{"formula": "NpAu2Ge2", "sg": "Fmmm", "xc": "r2SCAN-L", "remark": "not the ground state", "magnetic moment per atom [μB per atom]": 0.80}
{"formula": "hexagonal KYO2(11-20) surface", "sg": "P6_3/mmc", "case": "3.4-Å-thick slab", "xc": "TM", "ionization energy [eV]": 3.92}
{"formula": "tetragonal In2GaP2Sb", "sg": "I-4m2", "case": "point defect Zn_In, substituted fraction x = 1/10", "xc": "DFT (r2SCAN)", "a-axis length [Å]": 4.144, "cell length c [Å]": 18.23, "mean dopant-site bond length (CN = 4) [Å]": 2.502, "change in cell volume per atom [%]": -1.935}
{"formula": "orthorhombic CsRb3F8", "sg": "Immm", "xc": "DFT (PBEsol)", "Hill-averaged shear modulus G_H [GPa]": 12.31, "E_VRH [GPa]": 31.02, "highest zone-center phonon frequency of the computed cell [cm⁻¹]": 393.2, "mixing energy relative to CsF2 and RbF2 in the I4/mmm structure [meV per atom]": 3.119, "Poisson's ratio from the Hill-averaged bulk and shear moduli": 0.260, "polycrystalline longitudinal sound velocity [km s⁻¹]": 3.100}
{"formula": "hexagonal HfNb6AlC4", "sg": "P-6m2", "case": "point defect V_Nb^0 (site 3 of 3), 48-atom cell, μ_i = μ_i(pure element)", "xc": "r2SCAN+rVV10", "defect formation energy [eV]": 5.48}
{"formula": "monoclinic Hf2ZrSSe3Te2", "sg": "Cm", "xc": "rev-vdW-DF2", "atomic volume [Å³/atom]": 26.4}
{"formula": "Nb8Co", "sg": "I4/mmm", "case": "(100) surface, 19.2 Å film", "xc": "DFT (r2SCAN)", "remark": "doubtful: the cells may be in different spin or electronic states, so their differences needn't come from the stated change", "E_surf [J m-2]": 2.65}
{"formula": "Na2CdSiSe2S2", "sg": "C2", "xc": "AM05", "atomic volume [Å³/atom]": 22.4}